Computed values

[DFT-PBEsol] Mo3B2 in P4/mbm, Mg substituting for Mo (6-fold site), 8.33% Mg: density of states N(E) averaged over approximately EF ± 0.4 eV = 0.466 states/eV per atom
[r2SCAN+D3(BJ)] MoReS₄ in C2/m: density of states N(E) averaged over approximately EF ± 0.4 eV = 0.422 states/eV per atom
[DFT-PBEsol] rock-salt InP in Fm-3m, Hf substituting for In, 6.25% Hf: density of states N(E) averaged over approximately EF ± 0.4 eV = 0.449 states/eV per atom
[mBEEF] HfNb2WN2 in P4mm: density of states N(E) averaged over approximately EF ± 0.4 eV = 0.661 states/eV per atom